When Y2ZnIn [P4/mmm, #123] is calculated with DFT (r2SCAN), the ⟨V_Bader⟩(Y) is 18.1 Å3, the ⟨V_Bader⟩(Zn) is 27.7 Å3 and the ⟨V_Bader⟩(In) is 34.2 Å3. When Fr3CrH6 [Fm-3m, #225] is calculated with DFT (r2SCAN), the E above hull is 0.0 meV per atom, the density is 5.79 g/cm³ and the formation enthalpy with spin-orbit coupling is -0.237 eV atom⁻¹. When WPd9Cu2 [P4/mmm, #123] is calculated with DFT (r2SCAN), the DOS(E_F) is 0.87 per eV per atom. When CuC2S2O6F6 [P-1, #2] is calculated with r²SCAN+rVV10, the ⟨V_Bader⟩(Cu) is 8.9 Å3, the ⟨V_Bader⟩(C) is 3.2 Å3, the ⟨V_Bader⟩(S) is 4.9 Å3, the ⟨V_Bader⟩(O) is 14.8 Å3 and the ⟨V_Bader⟩(F) is 15.3 Å3. When NbZnAl [Amm2] is calculated with DFT (r2SCAN), the interband ε_2 at 3 eV is 16 and the interband ε_2 at 5 eV is 13. We ran r²SCAN shifted to the HSE06 gap on CuIn2GeO6 [P1, #1] and found that its index of refraction at 65° to the b-axis for a wavelength of 589 nm is 2.02, its index of refraction at 589 nm for light polarized 14° from the c-axis is 2.10 and its refractive index at 589 nm in a direction 27° from the a axis is 2.13. When Na5P3O10 (α) is measured, the refractive index is 1.504 (at 589 nm, greatest principal value). We ran r²SCAN shifted to the HSE06 gap on Na5P3O10 [C2/c, #15] and found that its index of refraction at 589 nm for light polarized 22° from the c-axis is 1.50, its n_b(589 nm) is 1.51 and its refractive index at 589 nm in a direction 15° from the a axis is 1.52. We ran DFT (r2SCAN) on Ca2BiHfO6 [R3, #146] and found that its ratio of bulk modulus to shear modulus is 2.16, its longitudinal acoustic velocity is 5.67 km s⁻¹, its transverse speed of sound is 3.03 km s⁻¹, its average sound velocity is 3.39 km s⁻¹, its Debye temp. is 419 K and its theoretical minimum κ_L is 1.1 W/mK. We ran DFT (r2SCAN) on La2Ir4GaAs3 [P-4m2, #115] and found that its ⟨V_Bader⟩(La) is 20.0 Å3, its ⟨V_Bader⟩(Ir) is 21.0 Å3, its ⟨V_Bader⟩(Ga) is 12.8 Å3 and its ⟨V_Bader⟩(As) is 16.4 Å3. When IrPt2Sb6 [P-31m, #162] is calculated with DFT (r2SCAN), the ⟨V_Bader⟩(Ir) is 24.1 Å3, the ⟨V_Bader⟩(Pt) is 22.4 Å3 and the ⟨V_Bader⟩(Sb) is 23.9 Å3. When Rb2CaCdSb2 [Ibam, #72] is calculated with r²SCAN+rVV10 shifted to the HSE06 gap, the n(0) is 2.72, the electronic dielectric constant is 7.41, the real part of the complex refractive index at 589 nm is 3.51, the optical anisotropy Δn in the long-wavelength limit is 0.186, the birefringence Δn at 589 nm is 0.391 and the energy at which direct absorption first reaches 1 per micrometre is 1.97 eV. When BaSrBiO4 [I4mm, #107] is calculated with DFT (r2SCAN), the 5p-projected electron count per Ba site in the occupied bands is 5.9, the band center ε_5p − E_F of occupied Ba states is -12.76 eV, the 6s-projected electron count per Bi site in the occupied bands is 1.3, the band center ε_6s − E_F of occupied Bi states is -9.18 eV, the 6p-projected electron count per Bi site in the occupied bands is 1.2 and the band center ε_6p − E_F of occupied Bi states is -5.41 eV. We ran DFT (r2SCAN) on CaTaBO5 [C2/c, #15] and found that its volume per atom is 11.0 Å³/atom. When Fr3Am(PO4)2 [P-3m1] is calculated with DFT (r2SCAN), the volume per atom is 19.1 Å³/atom. We ran r²SCAN+rVV10 on BaGeSb [P-6m2, #187] and found that its E_form is -0.68 eV atom⁻¹. We ran DFT (r2SCAN) on Mg3Pd2PtZn3 [P-62m, #189] and found that its Pd-4d N(E_F) per eV per Pd atom is 0.18, its Pt-5d N(E_F) per eV per Pt atom is 0.12 and its Zn-3d N(E_F) per eV per Zn atom is 0.006.